* rhombohedral Ge₁₁Sn (R3), substitutional Si impurity at the Sn site, 1/4 substitution: GFN1-xTB (tight binding) DOS near E_F (about ±0.4 eV) 0.096 states/eV per atom
* Li3Tl (Fm-3m), neutral O interstitial, 32-atom cell: HSE06 DOS near E_F (about ±0.4 eV) 0.312 states/eV per atom
* YCo3Ga2 (P6/mmm), La substituting for Y (6-fold site), 1 in 6: r2SCAN DOS near E_F (about ±0.4 eV) 0.675 states/eV per atom, DOS spin polarization near E_F -35.94 %, M_tot per cell 20.97 μ_B, maximum local spin moment 1.821 μ_B
* hexagonal B₆MoV₂ (P6/mmm), substitutional Mn impurity at the vanadium site, 1/6 substitution: HSE06 DOS near E_F (about ±0.4 eV) 0.283 states/eV per atom, DOS spin polarization near E_F 0.61 %, M_tot per cell 4.619 μ_B, maximum local spin moment 3.626 μ_B
* orthorhombic MoNbSe₈Ta₂ (Imm2), neutral missing Ta atom, 24 atoms/cell: LDA DOS near E_F (about ±0.4 eV) 0.500 states/eV per atom
* trigonal CN₅Ta₅V (P3m1), substitutional Sn impurity at the vanadium site, 1/4 substitution: TM DOS near E_F (about ±0.4 eV) 0.343 states/eV per atom
* monoclinic ordered PtSe₁.₈Te₀.₂ (Cm): r2SCAN+rVV10+SOC DOS near E_F (about ±0.4 eV) 0.262 states/eV per atom
* tetragonal N₄NbZr₄ (I4/m): r2SCAN DOS near E_F (about ±0.4 eV) 0.326 states/eV per atom
* tetragonal Al₃Ru₂ (I4/mmm), substitutional Bi impurity at the Ru site, 1/10 substitution: PBEsol (remark: doubtful: the average over energy may be far from the value at the Fermi level itself, and can even change the other way) DOS near E_F (about ±0.4 eV) 0.305 states/eV per atom
* hexagonal N₅Ti₂W₃ (P-6m2): SCAN DOS near E_F (about ±0.4 eV) 0.280 states/eV per atom
* CrPt6Cu (Fm-3m), neutral Cr-on-Cu antisite, 32-atom cell: PBEsol DOS near E_F (about ±0.4 eV) 1.076 states/eV per atom, DOS spin polarization near E_F 34.76 %, maximum local spin moment 2.374 μ_B
* tetragonal AgCuSi₂Sr (I-4m2), substitutional Pt impurity at the Ag site, 1/5 substitution: PBEsol DOS near E_F (about ±0.4 eV) 0.348 states/eV per atom
* tetragonal HfNiPt₂ (P4/mmm), substitutional Ta impurity at the Hf site, 1/8 substitution: HSE06 DOS near E_F (about ±0.4 eV) 0.348 states/eV per atom
* tetragonal Pd₄RhTi₅ (P4/mmm), substitutional Hf impurity at the Ti site (site 3 of 3), 1/20 substitution: r2SCAN DOS near E_F (about ±0.4 eV) 1.141 states/eV per atom
* monoclinic AgAu₇In₂Sn₂ (C2/m): SG4 DOS near E_F (about ±0.4 eV) 0.367 states/eV per atom
* orthorhombic Mo₃NbS₄Se₄ (Pmm2), neutral Se on the Mo site (site 1 of 3), 24 atoms/cell: HSE06+D3(BJ) DOS near E_F (about ±0.4 eV) 0.331 states/eV per atom